* Br6 Rb1 Sr1 U1 (P-31c): r²SCAN+U electrons per atom (filled shells, Rb 4p) 6.0, band centre from the valence band top (filled shells, Rb 4p) -11.31 eV, electrons per atom (filled shells, U 6d) 1.7, electrons per atom (filled shells, U 5f) 3.2, band centre from the valence band top (filled shells, U 5f) -0.06 eV, electrons per atom (filled shells, Br 4p) 5.5
* Fe1 Ga2 Ru3 (P4/mmm), 99Ru Mössbauer spectroscopy: r2SCAN mean isomer shift against Ru metal -0.43 mm/s
* Ag4 Ru1 Y5 (P4/mmm): r2SCAN plasma frequency 4.19 eV, rms Fermi velocity 4.84 ×10⁵ m/s, resistivity times mean free path 14.7 ×10⁻¹⁶ Ω m², lowest plasma frequency 4.06 eV, highest plasma frequency 4.25 eV, resistivity times mean free path along best axis 13.7 ×10⁻¹⁶ Ω m²
* Magnéli phase V$_3$O$_5$ (P2/c): r²SCAN+U elastic constant (C46) 3.1 GPa
* Ca1 Mg1 Pt1 (Pnma): r2SCAN states at the Fermi level 0.34 per eV per atom
* Br4 H4 In1 N1 (I4$_1$/a): r²SCAN+rVV10 formation energy -0.76 eV/atom
* Ca2FeNbO6 (P21/c): r²SCAN+U field gradient Vzz (Ca) -2.17 ×10²¹ V/m², field gradient's asymmetry (Ca) 0.15, quadrupole coupling size (Ca) 2.14 MHz, highest NQR line (Ca) 0.457 MHz, field gradient Vzz (Fe) -0.77 ×10²¹ V/m², field gradient's asymmetry (Fe) 0.40
* Al2 Cd1 S2 Se2 (C2): HSE06 calculated least direct gap 3.41 eV, calculated band gap with spin-orbit coupling 3.33 eV
* Ga2 Ru1 Y1 (Pnma): r2SCAN elastic constant (C11) 164 GPa, elastic constant (C12) 84.0 GPa, elastic constant (C13) 103 GPa, elastic constant (C22) 178 GPa, elastic constant (C23) 98.1 GPa, elastic constant (C33) 139 GPa
* CaMg2In (F-43m): r2SCAN nearest neighbours (Ca–In) 3.18 Å, nearest neighbours (Ca–Mg) 3.18 Å, nearest neighbours (Mg–Mg) 3.18 Å
* V2Br3Cl (C2/m): HSE06 calculated least direct gap 4.11 eV
* Cs1 F6 Pd1 Zn1 (Imma): r2SCAN electron density of states mass 7.8 m_e, effective density of conduction states at 300 K 5.5e+20 per cm³, distance to the next conduction band of its spin 0.00 eV, hole mass 2.5 m_e, hole density of states mass 5.8 m_e, effective density of valence states at 300 K 3.5e+20 per cm³
* Ta4BSe5 (C2/m): r2SCAN unscreened plasma energy of free electrons 2.30 eV, least unscreened plasma energy over polarisations 0.81 eV, lowest plasmon 21.45 eV, sunlight absorbed by an opaque piece 57 %, daylight through a 10 nm film 27 %, width of hyperbolic range 0.50 eV
* Sr2GeS4 (P21/m): r²SCAN+SOC valence spin splitting 0.00 meV, valence spin splitting coefficient α 0.00 eV Å, conduction spin splitting 0.00 meV, conduction spin splitting coefficient α 0.00 eV Å
* Cu4 Sb2 Sr1 (P4$_2$/mnm): r2SCAN formation energy -0.24 eV/atom
* Ge3 Ni1 Pt2 (C2/m): r2SCAN reflectance (450 nm) 54 %, reflectance (550 nm) 57 %, reflectance (633 nm) 57 %, reflectance (650 nm) 58 %